{"formula": "a CuInP2S6-type monolayer of CuInP2S6", "case": "at -1% biaxial strain, uniform polarization reversal at fixed lattice", "xc": "r²SCAN", "remark": "not checked against measurements", "switching barrier [meV per 10-atom cell]": 265.56}